With r²SCAN+rVV10, we obtain for YAl(BO3)2 (Ibam) a mass density of 3.62 g/cm³ and a crystal binding energy relative to isolated atoms of 6.93 eV/atom.
Calculations on Ca3O4Sn (No. 11) with r²SCAN yield a mass density of 4.05 g/cm³, a decomposition energy (negative if stable) of 75 meV/atom and a crystal binding energy relative to isolated atoms of 5.34 eV/atom.